{"formula": "HfZrV4Mo2C6", "sg": "Pm, monoclinic", "xc": "r2SCAN", "mean distance from the V site to its 3 nearest neighbours [Å]": 2.036}